monoclinic (P21/c) Hf0.5Zr0.5O2 with Sn on 6.25% of the cation sites (clamped to the polar phase's (001) plane at -2% biaxial strain, in its own lowest orientation, one quasi-random Hf15Zr15Sn2O64 cell) was studied in HSE06 on r2SCAN+rVV10 geometries (remark: not checked against measurements), where its highest occupied electronic level measured from that of the polar Pca2_1 film, with energies lined up at the anions equals -0.08 eV and its conduction-band offset relative to the polar Pca21 film (anion-aligned) equals -0.23 eV.

Within HSE06 on r2SCAN+rVV10 geometries, antipolar orthorhombic (Pbca) Hf0.5Zr0.5O2 with Ga on 12.5% of the cation sites and compensating vacancies on 3.12% of the O sites (clamped to the polar phase's (001) plane at 0% biaxial strain, in its own lowest orientation, one quasi-random Hf14Zr14Ga4O62 cell) (remark: not checked against measurements) is found to have a highest occupied electronic level measured from that of the polar Pca2_1 film, with energies lined up at the anions of 0.00 eV and a conduction-band offset relative to the polar Pca21 film (anion-aligned) of 0.01 eV.